First-principles data

According to r²SCAN+rVV10, PaCl4F (I4/m, tetragonal) has an occupation n_2p per F atom of 5.4 and an occupied F 2p band centre relative to the VBM of -4.77 eV.

According to r²SCAN+rVV10, ReSrCl6 (R-3, rhombohedral) has an occupation n_5d per Re atom of 4.9, an occupied Re 5d band centre relative to the VBM of -3.09 eV, an occupation n_3p per Cl atom of 5.5 and an occupied Cl 3p band centre relative to the VBM of -2.84 eV.

According to r2SCAN meta-GGA, GaCuLa2 (P4/mmm, tetragonal) has an occupation n_4s per Ga atom of 1.2, an occupied Ga 4s band center relative to the Fermi level of -5.92 eV, an occupation n_4p per Ga atom of 1.9 and an occupied Ga 4p band center relative to the Fermi level of -1.43 eV.

At the r2SCAN meta-GGA level, Ir2MoTa (I4/mmm, tetragonal) shows an occupation n_5d per Ta atom of 3.9, an occupied Ta 5d band center relative to the Fermi level of -2.91 eV, an occupation n_4d per Mo atom of 5.2, an occupied Mo 4d band center relative to the Fermi level of -2.78 eV, an occupation n_5d per Ir atom of 7.9 and an occupied Ir 5d band center relative to the Fermi level of -3.35 eV.

At the r2SCAN meta-GGA level, CuRbF4 (P2_1/c, monoclinic) shows an occupation n_4p per Rb atom of 6.0, an occupied Rb 4p band centre relative to the VBM of -8.08 eV, an occupation n_3d per Cu atom of 8.8, an occupied Cu 3d band centre relative to the VBM of -2.61 eV, an occupation n_2p per F atom of 5.6 and an occupied F 2p band centre relative to the VBM of -2.77 eV.

At the r2SCAN meta-GGA level, ternary skutterudite Rh2Ge3Se3 (R-3, rhombohedral) shows an occupation n_4p per Se atom of 4.3 and an occupied Se 4p band centre relative to the VBM of -3.97 eV.

According to r2SCAN meta-GGA, CaPdGe (P-62m) has an occupation n_4d per Pd atom of 9.5, an occupied Pd 4d band center relative to the Fermi level of -3.46 eV, an occupation n_4s per Ge atom of 1.6, an occupied Ge 4s band center relative to the Fermi level of -8.43 eV, an occupation n_4p per Ge atom of 3.2 and an occupied Ge 4p band center relative to the Fermi level of -2.78 eV.

According to r²SCAN+rVV10, KPb2YI8 (P2/m) has an occupation n_5p per I atom of 5.4 and an occupied I 5p band centre relative to the VBM of -1.34 eV.

According to r2SCAN meta-GGA, Ga2CuLu (Cmcm, orthorhombic) has an occupation n_4s per Ga atom of 1.1, an occupied Ga 4s band center relative to the Fermi level of -7.05 eV, an occupation n_4p per Ga atom of 2.4 and an occupied Ga 4p band center relative to the Fermi level of -3.46 eV.

According to r2SCAN meta-GGA, Ir2Ta2La (I4/mmm, tetragonal) has an occupation n_5d per Ir atom of 7.8 and an occupied Ir 5d band center relative to the Fermi level of -3.80 eV.

At the r2SCAN meta-GGA level, Pt3PdCo2 (P4/mmm, tetragonal) shows an occupation n_3d per Co atom of 7.6, an occupied Co 3d band center relative to the Fermi level of -2.79 eV, an occupation n_4d per Pd atom of 9.3, an occupied Pd 4d band center relative to the Fermi level of -2.67 eV, an occupation n_5d per Pt atom of 9.0 and an occupied Pt 5d band center relative to the Fermi level of -3.57 eV.

According to r2SCAN meta-GGA, LuLi3Sb2 (P-3m1, trigonal) has an occupation n_5d per Lu atom of 2.0, an occupation n_4f per Lu atom of 14, an occupied Lu 4f band centre relative to the VBM of -6.16 eV, an occupation n_5s per Sb atom of 1.6, an occupied Sb 5s band centre relative to the VBM of -9.72 eV and an occupation n_5p per Sb atom of 4.4.

At the r2SCAN meta-GGA level, MgPd5Au6 (Cmmm) shows an occupation n_4d per Pd atom of 9.5, an occupied Pd 4d band center relative to the Fermi level of -2.19 eV, an occupation n_5d per Au atom of 9.7 and an occupied Au 5d band center relative to the Fermi level of -4.28 eV.

At the r2SCAN meta-GGA level, GaZn2Ir2 (P4/mbm, tetragonal) shows an occupation n_4p per Ga atom of 2.4 and an occupied Ga 4p band center relative to the Fermi level of -4.62 eV.

At the r2SCAN meta-GGA level, Pt2PdRh (P4/mmm, tetragonal) shows an occupation n_4d per Rh atom of 8.2, an occupied Rh 4d band center relative to the Fermi level of -2.51 eV, an occupation n_4d per Pd atom of 9.2, an occupied Pd 4d band center relative to the Fermi level of -3.14 eV, an occupation n_5d per Pt atom of 8.9 and an occupied Pt 5d band center relative to the Fermi level of -3.47 eV.

At the r²SCAN+rVV10 level, CuK3P2S7 (P2_1/c, monoclinic) shows an occupation n_3p per K atom of 6.0, an occupied K 3p band centre relative to the VBM of -13.22 eV, an occupation n_3d per Cu atom of 9.7, an occupied Cu 3d band centre relative to the VBM of -1.24 eV, an occupation n_3p per P atom of 2.8 and an occupation n_3p per S atom of 4.7.

According to r2SCAN meta-GGA, RhLi3F6 (R-3, rhombohedral) has an occupation n_4d per Rh atom of 7.1, an occupied Rh 4d band centre relative to the VBM of -1.84 eV, an occupation n_2p per F atom of 5.7 and an occupied F 2p band centre relative to the VBM of -4.27 eV.

At the r²SCAN+U level, copper oxysulfate (Pnnm, orthorhombic) shows an occupation n_3d per Cu atom of 9.2, an occupied Cu 3d band centre relative to the VBM of -3.35 eV, an occupation n_3p per S atom of 1.2, an occupied S 3p band centre relative to the VBM of -7.79 eV, an occupation n_2p per O atom of 5.0 and an occupied O 2p band centre relative to the VBM of -4.16 eV.

According to r²SCAN+rVV10, Ba3SrAs3 (P213) has an occupation n_5p per Ba atom of 6.0, an occupied Ba 5p band center relative to the Fermi level of -12.81 eV, an occupation n_4s per As atom of 1.8, an occupied As 4s band center relative to the Fermi level of -8.83 eV, an occupation n_4p per As atom of 4.8 and an occupied As 4p band center relative to the Fermi level of -0.79 eV.

According to r²SCAN+rVV10, La4Sb2AsTe (P2/m, monoclinic) has an occupation n_5d per La atom of 2.0, an occupation n_4f per La atom of 0.2, an occupied La 4f band center relative to the Fermi level of -1.95 eV, an occupation n_5s per Sb atom of 1.5, an occupied Sb 5s band center relative to the Fermi level of -9.03 eV and an occupation n_5p per Sb atom of 3.7.

According to r2SCAN meta-GGA, Al7Ag2Ca3 (R-3m, rhombohedral) has an occupation n_4d per Ag atom of 9.8, an occupied Ag 4d band center relative to the Fermi level of -5.75 eV, an occupation n_3p per Al atom of 2.6 and an occupied Al 3p band center relative to the Fermi level of -2.97 eV.

According to r2SCAN meta-GGA, YScZn4 (F-43m) has an occupation n_4d per Y atom of 2.8, an occupied Y 4d band center relative to the Fermi level of -2.08 eV, an occupation n_3d per Sc atom of 2.1, an occupied Sc 3d band center relative to the Fermi level of -1.40 eV, an occupation n_3d per Zn atom of 10 and an occupied Zn 3d band center relative to the Fermi level of -7.43 eV.

At the r²SCAN+rVV10 level, Bi4Zn3AgBa2 (P-4m2, tetragonal) shows an occupation n_5p per Ba atom of 6.0, an occupied Ba 5p band center relative to the Fermi level of -14.54 eV, an occupation n_4d per Ag atom of 9.9, an occupied Ag 4d band center relative to the Fermi level of -5.12 eV, an occupation n_3d per Zn atom of 10 and an occupied Zn 3d band center relative to the Fermi level of -7.88 eV.

At the r2SCAN meta-GGA level, Zn2PtLa2 (C2/m, monoclinic) shows an occupation n_5d per La atom of 2.4, an occupied La 5d band center relative to the Fermi level of -2.04 eV, an occupation n_4f per La atom of 0.2, an occupied La 4f band center relative to the Fermi level of -1.76 eV, an occupation n_5d per Pt atom of 9.0 and an occupied Pt 5d band center relative to the Fermi level of -3.50 eV.